Crystal; Space group; Case; Theory; GGA-PBEsol atomic volume [Å³ per atom]; PBEsol formation energy [eV/atom]
TcAs; Pnma; compare: mixture; DFT (PBEsol); 14.96; -0.242
Bi2SnTe2; #164; compare: elements; DFT (PBEsol); 32.78; -0.187